[TASK] carbon disulfide [Pnma] (remark: doubtful): electron effective mass = 1.99 electron masses
[r2SCAN meta-GGA] Cs2NaScCl6 double perovskite [Fm-3m], -1% biaxial strain in the (001) plane (remark: doubtful: the result may have an error that comes from the set-up or the analysis): electron effective mass = 2.88 electron masses
[rev-vdW-DF2] As2S2Se [R3m], under biaxial strain of -1% in the (0001) plane: electron effective mass = 0.19 electron masses
[DFT (PBEsol)] SnHgS2 [P3m1], under 2 GPa pressure (remark: doubtful: the gap is so narrow that the bands may be inverted): electron effective mass = 0.32 electron masses
[r2SCAN meta-GGA] Pb2MgGeS4 [Pmm2] (remark: doubtful): electron effective mass = 0.12 electron masses
[HSE06 hybrid DFT] KAu2PSe4 [I222] (remark: doubtful): electron effective mass = 0.66 electron masses
[HSE06+D3] CHI3 [P63], under 8 GPa pressure: electron effective mass = 0.41 electron masses
[DFT-LDA] Ne [Im-3m], +1% biaxial strain in the (001) plane: electron effective mass = 0.72 electron masses; vs observed: unstrained Ne (solid, Fm-3m): electron mass 0.5 m_e (from Wannier series of Xe impurity, impurity exciton spectra)